Computed values

Ni substituting for Si at the Σ11 (113)[1-10] symmetric tilt grain boundary in fluorite CoSi2 (1.07 solute atoms per nm²) was studied in DFT (r2SCAN) (remark: not checked against measurements), where its E_seg at the most stable site vs. the same site type in bulk CoSi₂ (negative if bound) equals -1.45 eV.